Calculated properties

- gaseous ZnMe2(NCMe), name: (acetonitrile)dimethylzinc: binary-encounter-Bethe (BEB) theory on Hartree-Fock orbitals with an ωB97M-V threshold (remark: not checked against measurements) total electron impact ionisation cross-section at 10 eV 0.284 Å², total electron impact ionisation cross-section at 12 eV 0.823 Å², total electron impact ionisation cross-section at 15 eV 2.26 Å², total electron impact ionisation cross-section at 20 eV 5.38 Å², total electron impact ionisation cross-section at 30 eV 10.2 Å², total electron impact ionisation cross-section at 50 eV 14.2 Å²
- gaseous GeH3(NHMe), name: (methylamino)germane: binary-encounter-Bethe (BEB) theory on Hartree-Fock orbitals with an ωB97M-V threshold (remark: not checked against measurements) total electron impact ionisation cross-section at 10 eV 0.164 Å², total electron impact ionisation cross-section at 12 eV 0.476 Å², total electron impact ionisation cross-section at 15 eV 1.46 Å², total electron impact ionisation cross-section at 20 eV 3.66 Å², total electron impact ionisation cross-section at 30 eV 6.87 Å², total electron impact ionisation cross-section at 50 eV 9.32 Å²
- gaseous MoBr2(CO), name: dibromo(carbonyl)molybdenum: binary-encounter-Bethe (BEB) theory on Hartree-Fock orbitals with an ωB97M-V threshold (remark: not checked against measurements; Hartree-Fock's electronic state may differ from DFT's) total electron impact ionisation cross-section at 10 eV 0.273 Å², total electron impact ionisation cross-section at 12 eV 1.05 Å², total electron impact ionisation cross-section at 15 eV 3.46 Å², total electron impact ionisation cross-section at 20 eV 6.96 Å², total electron impact ionisation cross-section at 30 eV 11.4 Å², total electron impact ionisation cross-section at 50 eV 14.6 Å²
- gaseous Al(O)Me, name: methyloxoaluminium: binary-encounter-Bethe (BEB) theory on Hartree-Fock orbitals with an ωB97M-V threshold (remark: not checked against measurements) total electron impact ionisation cross-section at 10 eV 0.126 Å², total electron impact ionisation cross-section at 12 eV 0.615 Å², total electron impact ionisation cross-section at 15 eV 1.51 Å², total electron impact ionisation cross-section at 20 eV 3.24 Å², total electron impact ionisation cross-section at 30 eV 5.59 Å², total electron impact ionisation cross-section at 50 eV 7.49 Å²
- gaseous CoCl2(PH3), name: dichloro(phosphine)cobalt: binary-encounter-Bethe (BEB) theory on Hartree-Fock orbitals with an ωB97M-V threshold (remark: not checked against measurements; Hartree-Fock's electronic state may differ from DFT's) total electron impact ionisation cross-section at 10 eV 0.0260 Å², total electron impact ionisation cross-section at 12 eV 0.305 Å², total electron impact ionisation cross-section at 15 eV 2.01 Å², total electron impact ionisation cross-section at 20 eV 5.08 Å², total electron impact ionisation cross-section at 30 eV 9.21 Å², total electron impact ionisation cross-section at 50 eV 12.6 Å²
- gaseous Co(SiCl3), name: (trichlorosilyl)cobalt: binary-encounter-Bethe (BEB) theory on Hartree-Fock orbitals with an ωB97M-V threshold (remark: not checked against measurements; Hartree-Fock's electronic state may differ from DFT's) total electron impact ionisation cross-section at 10 eV 0.202 Å², total electron impact ionisation cross-section at 12 eV 0.676 Å², total electron impact ionisation cross-section at 15 eV 2.68 Å², total electron impact ionisation cross-section at 20 eV 6.47 Å², total electron impact ionisation cross-section at 30 eV 11.2 Å², total electron impact ionisation cross-section at 50 eV 15.0 Å²
- gaseous SiMe(OMe), name: methoxo(methyl)silicon: binary-encounter-Bethe (BEB) theory on Hartree-Fock orbitals with an ωB97M-V threshold (remark: not checked against measurements) total electron impact ionisation cross-section at 10 eV 0.437 Å², total electron impact ionisation cross-section at 12 eV 0.946 Å², total electron impact ionisation cross-section at 15 eV 1.87 Å², total electron impact ionisation cross-section at 20 eV 4.12 Å², total electron impact ionisation cross-section at 30 eV 7.43 Å², total electron impact ionisation cross-section at 50 eV 10.1 Å²
- gaseous Te2, name: ditellurium: binary-encounter-Bethe (BEB) theory on Hartree-Fock orbitals with an ωB97M-V threshold (remark: not checked against measurements; its ionization threshold is unsure) total electron impact ionisation cross-section at 10 eV 1.36 Å², total electron impact ionisation cross-section at 12 eV 3.01 Å², total electron impact ionisation cross-section at 15 eV 5.48 Å², total electron impact ionisation cross-section at 20 eV 8.21 Å², total electron impact ionisation cross-section at 30 eV 10.9 Å², total electron impact ionisation cross-section at 50 eV 11.7 Å²
- gaseous As2, name: diarsenic: binary-encounter-Bethe (BEB) theory on Hartree-Fock orbitals with an ωB97M-V threshold (remark: not checked against measurements) total electron impact ionisation cross-section at 10 eV 0.243 Å², total electron impact ionisation cross-section at 12 eV 1.59 Å², total electron impact ionisation cross-section at 15 eV 3.37 Å², total electron impact ionisation cross-section at 20 eV 5.50 Å², total electron impact ionisation cross-section at 30 eV 7.72 Å², total electron impact ionisation cross-section at 50 eV 8.66 Å²
- gaseous GeCl2(OMe), name: dichloro(methoxo)germanium: binary-encounter-Bethe (BEB) theory on Hartree-Fock orbitals with an ωB97M-V threshold (remark: not checked against measurements) total electron impact ionisation cross-section at 10 eV 0.0730 Å², total electron impact ionisation cross-section at 12 eV 0.259 Å², total electron impact ionisation cross-section at 15 eV 1.36 Å², total electron impact ionisation cross-section at 20 eV 4.24 Å², total electron impact ionisation cross-section at 30 eV 8.48 Å², total electron impact ionisation cross-section at 50 eV 12.1 Å²
- gaseous InMe3(py), name: trimethyl(pyridine)indium: binary-encounter-Bethe (BEB) theory on Hartree-Fock orbitals with an ωB97M-V threshold (remark: not checked against measurements) total electron impact ionisation cross-section at 10 eV 0.541 Å², total electron impact ionisation cross-section at 12 eV 1.62 Å², total electron impact ionisation cross-section at 15 eV 4.07 Å², total electron impact ionisation cross-section at 20 eV 9.30 Å², total electron impact ionisation cross-section at 30 eV 17.0 Å², total electron impact ionisation cross-section at 50 eV 23.7 Å²
- gaseous PtCp(OH), name: (cyclopentadienyl)(hydroxo)platinum: binary-encounter-Bethe (BEB) theory on Hartree-Fock orbitals with an ωB97M-V threshold (remark: not checked against measurements; Hartree-Fock's electronic state may differ from DFT's) total electron impact ionisation cross-section at 10 eV 0.362 Å², total electron impact ionisation cross-section at 12 eV 1.11 Å², total electron impact ionisation cross-section at 15 eV 2.84 Å², total electron impact ionisation cross-section at 20 eV 6.42 Å², total electron impact ionisation cross-section at 30 eV 11.9 Å², total electron impact ionisation cross-section at 50 eV 16.7 Å²
- gaseous RuOI2, name: diiodooxoruthenium: binary-encounter-Bethe (BEB) theory on Hartree-Fock orbitals with an ωB97M-V threshold (remark: not checked against measurements; Hartree-Fock's electronic state may differ from DFT's; a ground state's spin is unsure) total electron impact ionisation cross-section at 10 eV 0.204 Å², total electron impact ionisation cross-section at 12 eV 1.25 Å², total electron impact ionisation cross-section at 15 eV 3.73 Å², total electron impact ionisation cross-section at 20 eV 7.31 Å², total electron impact ionisation cross-section at 30 eV 11.7 Å², total electron impact ionisation cross-section at 50 eV 14.7 Å²
- gaseous RuH(CO), name: carbonylhydridoruthenium: binary-encounter-Bethe (BEB) theory on Hartree-Fock orbitals with an ωB97M-V threshold (remark: not checked against measurements; Hartree-Fock's electronic state may differ from DFT's) total electron impact ionisation cross-section at 10 eV 0.209 Å², total electron impact ionisation cross-section at 12 eV 0.875 Å², total electron impact ionisation cross-section at 15 eV 2.10 Å², total electron impact ionisation cross-section at 20 eV 3.97 Å², total electron impact ionisation cross-section at 30 eV 6.62 Å², total electron impact ionisation cross-section at 50 eV 8.71 Å²
- gaseous ZnEtBr, name: bromo(ethyl)zinc: binary-encounter-Bethe (BEB) theory on Hartree-Fock orbitals with an ωB97M-V threshold (remark: not checked against measurements) total electron impact ionisation cross-section at 10 eV 0.00145 Å², total electron impact ionisation cross-section at 12 eV 0.581 Å², total electron impact ionisation cross-section at 15 eV 2.16 Å², total electron impact ionisation cross-section at 20 eV 5.01 Å², total electron impact ionisation cross-section at 30 eV 8.74 Å², total electron impact ionisation cross-section at 50 eV 11.7 Å²
- gaseous TaH2F2, name: difluorodihydridotantalum: binary-encounter-Bethe (BEB) theory on Hartree-Fock orbitals with an ωB97M-V threshold (remark: not checked against measurements; Hartree-Fock's electronic state may differ from DFT's) total electron impact ionisation cross-section at 10 eV 0.134 Å², total electron impact ionisation cross-section at 12 eV 0.299 Å², total electron impact ionisation cross-section at 15 eV 0.926 Å², total electron impact ionisation cross-section at 20 eV 2.16 Å², total electron impact ionisation cross-section at 30 eV 4.34 Å², total electron impact ionisation cross-section at 50 eV 6.14 Å²
- gaseous ReCl4, name: rhenium tetrachloride: binary-encounter-Bethe (BEB) theory on Hartree-Fock orbitals with an ωB97M-V threshold (remark: not checked against measurements; Hartree-Fock's electronic state may differ from DFT's) total electron impact ionisation cross-section at 10 eV 0.0778 Å², total electron impact ionisation cross-section at 12 eV 0.252 Å², total electron impact ionisation cross-section at 15 eV 1.44 Å², total electron impact ionisation cross-section at 20 eV 5.26 Å², total electron impact ionisation cross-section at 30 eV 10.5 Å², total electron impact ionisation cross-section at 50 eV 14.9 Å²
- gaseous FeF(CO), name: carbonylfluoroiron: binary-encounter-Bethe (BEB) theory on Hartree-Fock orbitals with an ωB97M-V threshold (remark: not checked against measurements; its ionization threshold is unsure; Hartree-Fock's electronic state may differ from DFT's) total electron impact ionisation cross-section at 10 eV 0.0940 Å², total electron impact ionisation cross-section at 12 eV 0.239 Å², total electron impact ionisation cross-section at 15 eV 0.439 Å², total electron impact ionisation cross-section at 20 eV 1.37 Å², total electron impact ionisation cross-section at 30 eV 3.32 Å², total electron impact ionisation cross-section at 50 eV 5.32 Å²
- gaseous VEtCl3, name: trichloro(ethyl)vanadium: binary-encounter-Bethe (BEB) theory on Hartree-Fock orbitals with an ωB97M-V threshold (remark: not checked against measurements; Hartree-Fock's electronic state may differ from DFT's) total electron impact ionisation cross-section at 10 eV 0.179 Å², total electron impact ionisation cross-section at 12 eV 0.526 Å², total electron impact ionisation cross-section at 15 eV 2.14 Å², total electron impact ionisation cross-section at 20 eV 6.14 Å², total electron impact ionisation cross-section at 30 eV 11.7 Å², total electron impact ionisation cross-section at 50 eV 16.4 Å²
- gaseous c-Si6H12, name: cyclohexasilane: binary-encounter-Bethe (BEB) theory on Hartree-Fock orbitals with an ωB97M-V threshold (remark: not checked against measurements) total electron impact ionisation cross-section at 10 eV 0.105 Å², total electron impact ionisation cross-section at 12 eV 1.25 Å², total electron impact ionisation cross-section at 15 eV 4.85 Å², total electron impact ionisation cross-section at 20 eV 11.1 Å², total electron impact ionisation cross-section at 30 eV 19.2 Å², total electron impact ionisation cross-section at 50 eV 23.9 Å²
- gaseous Se(SiMe3), name: (trimethylsilyl)selenium: binary-encounter-Bethe (BEB) theory on Hartree-Fock orbitals with an ωB97M-V threshold (remark: not checked against measurements) total electron impact ionisation cross-section at 10 eV 0.238 Å², total electron impact ionisation cross-section at 12 eV 0.939 Å², total electron impact ionisation cross-section at 15 eV 2.67 Å², total electron impact ionisation cross-section at 20 eV 6.52 Å², total electron impact ionisation cross-section at 30 eV 11.6 Å², total electron impact ionisation cross-section at 50 eV 15.4 Å²
- gaseous SiBrI3, name: bromotriiodosilane: binary-encounter-Bethe (BEB) theory on Hartree-Fock orbitals with an ωB97M-V threshold (remark: not checked against measurements) total electron impact ionisation cross-section at 10 eV 0.100 Å², total electron impact ionisation cross-section at 12 eV 1.59 Å², total electron impact ionisation cross-section at 15 eV 5.52 Å², total electron impact ionisation cross-section at 20 eV 11.3 Å², total electron impact ionisation cross-section at 30 eV 17.6 Å², total electron impact ionisation cross-section at 50 eV 21.4 Å²
- gaseous ZnCl(NC4H8), name: chloro(pyrrolidino)zinc: binary-encounter-Bethe (BEB) theory on Hartree-Fock orbitals with an ωB97M-V threshold (remark: not checked against measurements) total electron impact ionisation cross-section at 10 eV 0.363 Å², total electron impact ionisation cross-section at 12 eV 0.708 Å², total electron impact ionisation cross-section at 15 eV 2.49 Å², total electron impact ionisation cross-section at 20 eV 6.21 Å², total electron impact ionisation cross-section at 30 eV 11.7 Å², total electron impact ionisation cross-section at 50 eV 16.4 Å²
- gaseous V(CF3)Cl3, name: trichloro(trifluoromethyl)vanadium: binary-encounter-Bethe (BEB) theory on Hartree-Fock orbitals with an ωB97M-V threshold (remark: not checked against measurements; Hartree-Fock's electronic state may differ from DFT's) total electron impact ionisation cross-section at 10 eV 0.00832 Å², total electron impact ionisation cross-section at 12 eV 0.145 Å², total electron impact ionisation cross-section at 15 eV 0.893 Å², total electron impact ionisation cross-section at 20 eV 3.79 Å², total electron impact ionisation cross-section at 30 eV 8.53 Å², total electron impact ionisation cross-section at 50 eV 13.2 Å²
- gaseous ZnEt(iPr), name: ethyl(isopropyl)zinc: binary-encounter-Bethe (BEB) theory on Hartree-Fock orbitals with an ωB97M-V threshold (remark: not checked against measurements) total electron impact ionisation cross-section at 10 eV 0.317 Å², total electron impact ionisation cross-section at 12 eV 0.844 Å², total electron impact ionisation cross-section at 15 eV 2.37 Å², total electron impact ionisation cross-section at 20 eV 6.08 Å², total electron impact ionisation cross-section at 30 eV 11.4 Å², total electron impact ionisation cross-section at 50 eV 15.8 Å²
- gaseous Zn(OiPr), name: isopropoxozinc: binary-encounter-Bethe (BEB) theory on Hartree-Fock orbitals with an ωB97M-V threshold (remark: not checked against measurements) total electron impact ionisation cross-section at 10 eV 0.243 Å², total electron impact ionisation cross-section at 12 eV 0.666 Å², total electron impact ionisation cross-section at 15 eV 1.69 Å², total electron impact ionisation cross-section at 20 eV 4.18 Å², total electron impact ionisation cross-section at 30 eV 7.94 Å², total electron impact ionisation cross-section at 50 eV 11.3 Å²
- gaseous ReF, name: rhenium monofluoride: binary-encounter-Bethe (BEB) theory on Hartree-Fock orbitals with an ωB97M-V threshold (remark: not checked against measurements; its ionization threshold is unsure; Hartree-Fock's electronic state may differ from DFT's; a ground state's spin is unsure) total electron impact ionisation cross-section at 10 eV 0.274 Å², total electron impact ionisation cross-section at 12 eV 0.685 Å², total electron impact ionisation cross-section at 15 eV 1.49 Å², total electron impact ionisation cross-section at 20 eV 2.73 Å², total electron impact ionisation cross-section at 30 eV 4.44 Å², total electron impact ionisation cross-section at 50 eV 5.68 Å²
- gaseous InHEt2, name: diethylhydridoindium: binary-encounter-Bethe (BEB) theory on Hartree-Fock orbitals with an ωB97M-V threshold (remark: not checked against measurements) total electron impact ionisation cross-section at 10 eV 0.253 Å², total electron impact ionisation cross-section at 12 eV 0.931 Å², total electron impact ionisation cross-section at 15 eV 2.42 Å², total electron impact ionisation cross-section at 20 eV 5.98 Å², total electron impact ionisation cross-section at 30 eV 10.9 Å², total electron impact ionisation cross-section at 50 eV 15.1 Å²
- gaseous ReO2(NMe2), name: (dimethylamido)dioxorhenium: binary-encounter-Bethe (BEB) theory on Hartree-Fock orbitals with an ωB97M-V threshold (remark: not checked against measurements; Hartree-Fock's electronic state may differ from DFT's) total electron impact ionisation cross-section at 10 eV 0.235 Å², total electron impact ionisation cross-section at 12 eV 0.603 Å², total electron impact ionisation cross-section at 15 eV 1.50 Å², total electron impact ionisation cross-section at 20 eV 4.07 Å², total electron impact ionisation cross-section at 30 eV 8.48 Å², total electron impact ionisation cross-section at 50 eV 12.5 Å²
- gaseous CHBrI2, name: bromodiiodomethane: binary-encounter-Bethe (BEB) theory on Hartree-Fock orbitals with an ωB97M-V threshold (remark: not checked against measurements) total electron impact ionisation cross-section at 10 eV 0.145 Å², total electron impact ionisation cross-section at 12 eV 1.47 Å², total electron impact ionisation cross-section at 15 eV 4.29 Å², total electron impact ionisation cross-section at 20 eV 8.41 Å², total electron impact ionisation cross-section at 30 eV 13.1 Å², total electron impact ionisation cross-section at 50 eV 16.0 Å²
- gaseous In(hmds), name: (bis(trimethylsilyl)amido)indium: binary-encounter-Bethe (BEB) theory on Hartree-Fock orbitals with an ωB97M-V threshold (remark: not checked against measurements) total electron impact ionisation cross-section at 10 eV 0.524 Å², total electron impact ionisation cross-section at 12 eV 1.46 Å², total electron impact ionisation cross-section at 15 eV 4.05 Å², total electron impact ionisation cross-section at 20 eV 10.9 Å², total electron impact ionisation cross-section at 30 eV 20.3 Å², total electron impact ionisation cross-section at 50 eV 28.0 Å²
- gaseous TaH2Cl, name: chlorodihydridotantalum: binary-encounter-Bethe (BEB) theory on Hartree-Fock orbitals with an ωB97M-V threshold (remark: not checked against measurements; Hartree-Fock's electronic state may differ from DFT's) total electron impact ionisation cross-section at 10 eV 0.404 Å², total electron impact ionisation cross-section at 12 eV 0.826 Å², total electron impact ionisation cross-section at 15 eV 2.18 Å², total electron impact ionisation cross-section at 20 eV 4.63 Å², total electron impact ionisation cross-section at 30 eV 7.41 Å², total electron impact ionisation cross-section at 50 eV 9.17 Å²